First-principles data

| Formula | Symmetry | System | Functional | Remark | E_surf [J/m^2] | lab value |
|---|---|---|---|---|---|---|
| Be3ZnO4 | Amm2 | (110) surface, 3.9 Å film | SevenNet-0 (machine-learned potential) | - | 0.98 | - |
| (010)-oriented orthorhombic Al1 Nb1 surface | Cmmm | film 12.9 angstroms in thickness | DFT (PBEsol) | - | 1.92 | - |
| (100)-oriented orthorhombic O4 Ti1 Zr1 surface | Pmma | film 9.7 angstroms in thickness | DFT-LDA | doubtful: it includes the strain energy of another functional's geometry | 1.05 | - |
| (11-20)-oriented trigonal Al2 N1 P1 surface | P3m1 | film 10.5 angstroms in thickness | DFT (r2SCAN) | doubtful: it includes the strain energy of another functional's geometry | 0.29 | - |
| Al3AsSb2 | Imm2 | (010) surface, 12.7 Å film | PBE+D3(BJ) | doubtful: it includes the strain energy of another functional's geometry | 0.76 | - |
| (11-20)-oriented trigonal Al1 As1 Ga1 N1 surface | P3m1 | film 5.3 angstroms in thickness | DFT (r2SCAN) | - | 0.42 | - |
| (11-20)-oriented rhombohedral Hf1 Sb2 Zn1 surface | R3m | film 6.8 angstroms in thickness | DFT (PBE) | - | 0.37 | - |
| NbAs2 | C2/m | (100) surface, 16.4 Å film | DFT (r2SCAN) | doubtful: it includes the strain energy of another functional's geometry | 1.55 | - |
| (11-20)-oriented rhombohedral C2 Ge1 Sn1 surface | R3m | film 6.8 angstroms in thickness | PET-OMat-S (machine-learned potential) | - | 0.72 | - |
| (110)-oriented zinc-blende AlP surface | F-43m | film 3.9 angstroms in thickness | PET-OMat-S (machine-learned potential) | - | 0.70 | - |
| 3R-CaSi2 | R-3m | (10-11) surface, 9.7 Å film | revPBE | - | 0.89 | - |
| In2SeS | Pmn21 | (100) surface, 8.1 Å film | AM05 | doubtful: it includes the strain energy of another functional's geometry | 0.12 | - |
| (11-20)-oriented rhombohedral Al2 In1 N4 Sc1 surface | R-3m | film 6.2 angstroms in thickness | LAK | doubtful: it includes the strain energy of another functional's geometry | 2.06 | - |
| (110)-oriented C1b NiMnSb surface | - | film 6.3 angstroms in thickness | DFT (PBE) | - | 1.19 | - |
| HfTiO4 | P21212 | (010) surface, 10.1 Å film | DFT (PBEsol) | - | 1.27 | - |
| AgCu2Sn2 | C2/m | (100) surface, 7.7 Å film | PET-OMAD-S (machine-learned potential) | - | 0.74 | - |
| (11-20)-oriented trigonal Al1 In1 N3 Sc1 surface | P3m1 | film 9.4 angstroms in thickness | rev-vdW-DF2 | doubtful: it includes the strain energy of another functional's geometry | 2.20 | - |
| (100)-oriented bct Sn surface | I4/mmm | film 9.9 angstroms in thickness | LDA (VWN) | doubtful: it includes the strain energy of another functional's geometry | 0.58 | Sn (I41/amd): mean surface energy 0.68 J/m² (polycrystal) |
| W2MoSi6 | Fmmm | (010) surface, 7.9 Å film | PET-OMAD-S (machine-learned potential) | - | 2.47 | - |
| (010)-oriented monoclinic Ge1 Pd1 Pt1 Si1 surface | P2₁/m | film 5.4 angstroms in thickness | DFT (PBE) | - | 1.19 | - |
| (11-20)-oriented rhombohedral Gd1 K1 O2 surface | R-3m | film 3.5 angstroms in thickness | DFT (PBEsol) | - | 0.85 | - |
| (11-20)-oriented trigonal C4 Mo1 Si3 surface | P3m1 | film 6.2 angstroms in thickness | revPBE | doubtful: it includes the strain energy of another functional's geometry | 2.23 | - |
| (111)-oriented body-centered cubic Mo surface | - | film 5.5 angstroms in thickness | PET-OMat-S (machine-learned potential) | - | 2.87 | Mo (Im-3m): mean surface energy 1.96 J/m² (solid-vapor, at the melting point) |
| SrCaSTe | R3m | (11-20) surface, 6.6 Å film | DFT (PBE) | - | 0.67 | - |
| (001)-oriented orthorhombic As1 Zn1 surface | Pbca | film 7.6 angstroms in thickness | PET-OMat-S (machine-learned potential) | - | 0.37 | - |
| (100)-oriented orthorhombic ZnGeN₂ surface | Pna2₁ | film 13.8 angstroms in thickness | DFT (PBE) | - | 1.53 | - |
| (110)-oriented tetragonal Nb1 P1 surface | I4₁md | film 10.5 angstroms in thickness | optB88-vdW | doubtful: it includes the strain energy of another functional's geometry | 2.31 | - |
| (111)-oriented L12 Pt₃Al surface | - | film 8.9 angstroms in thickness | MEAM (force field) | - | 1.77 | - |
| (010)-oriented orthorhombic Al1 O2 Rb1 surface | Pna2₁ | film 11.9 angstroms in thickness | DFT (r2SCAN) | doubtful: it includes the strain energy of another functional's geometry | 1.26 | - |
| (010)-oriented monoclinic Ba1 S2 surface | C2/c | film 4.8 angstroms in thickness | DFT (PBE) | - | 0.39 | - |
| (100)-oriented tetragonal Ba1 Pt1 Si3 surface | I4mm | film 6.6 angstroms in thickness | MACE-MPA-0 (machine-learned potential) | - | 0.78 | - |
| (110)-oriented cubic Cu2 Ni1 surface | Fm-3m | film 7.5 angstroms in thickness | r2SCAN+rVV10 | - | 1.71 | - |